InSnF3(01-12) surface [R-3, No. 148], against: Si by r²SCAN+rVV10 -> depth of the valence band maximum below the vacuum level in semilocal DFT 5.43 eV, semilocal electron affinity χ = E_vac − EC 2.71 eV
Hf2VIr3 [R-3m, No. 166] by DFT (r2SCAN) -> volume 16.3 Å3/atom
CsBaSb [Pnma, No. 62] by hybrid DFT (HSE06) -> computed band gap 1.89 eV
Li3LuI6 [C2, No. 5] by r²SCAN+rVV10 -> ΔEf -1.43 eV/atom
SnGeS2 [P21/m] by hybrid DFT (HSE06) -> computed Eg (direct) 1.37 eV
NaCaBiCl6 [P312, No. 149] by r²SCAN+rVV10 -> conduction-band density of states effective mass 1.81 m_e, m*e along the lightest axis 0.97 m_e, heaviest principal electron mass 1.40 m_e, energy separation to the next conduction band at the CBM 0.18 eV, hole density-of-states effective mass 1.08 m_e, mh* along the lightest direction 1.01 m_e
Fe5AlSi4 [Immm, No. 71] by DFT (r2SCAN) -> ΔEf -0.30 eV/atom
RbSbF6 [R-3] by DFT (r2SCAN) -> ρ_calc 4.14 g cm⁻³, energy above the lowest-energy combination of other phases -272 meV/atom, atomisation energy per atom 3.86 eV/atom
HgCrO2F4 [C2, No. 5] by r²SCAN+rVV10 -> volume 12.9 Å3/atom
Si: the Si(001) surface with 3 F added, structure ede219 by our DFT code (PBEsol) -> relative energy (starting structure = 0) -1.99 eV
HgSnAs2 [I-42d, No. 122] by r²SCAN+rVV10 -> volume 28.1 Å3/atom
Ba2WS4Cl2 [C2, No. 5] by hybrid DFT (HSE06) -> computed band gap 2.44 eV
H–Si–NH–Si(O)(O)–PH2 dimers at −1% strain by Quantum ESPRESSO (PBE, equivalent core) -> N 1s binding energy shift -0.15 eV
Si–O–Si(O) dimer capped with H2N (left) and OCH3 (right) at +2% applied strain by VASP (PBE, initial state) -> O 1s binding energy shift -0.20 eV, Si 2p CLS (left atom) 0.55 eV, ΔBE(Si 2p, right atom) 0.85 eV
Al2O3: α-Al2O3 with 1 Hf added, and 1 Al and 2 O removed, in charge state +1, structure dc0a61 by our DFT code (PBEsol) -> relative energy (starting structure = 0) 0.18 eV
RbGaH2 [Pnma, No. 62] by DFT (r2SCAN) -> computed band gap 1.75 eV